Calculations on BGaP2 (P-4m2) with PBE yield a calculated smallest direct gap of 0.744 eV.

Calculations on Mo3Cr3Si2 (R32) (-3% uniaxial strain along [0001]) with r²SCAN yield an average volume per atom of 12.8 Å^3/atom.